Cu_W substitutional defect at the (103) symmetric [010]-tilt grain boundary in C11b WSi2, one solute atom per 1.00 nm² by DFT-PBEsol (remark: not checked against measurements) -> segregation energy from a substitutional site in bulk WSi2 (negative if bound) (most stable site) -0.81 eV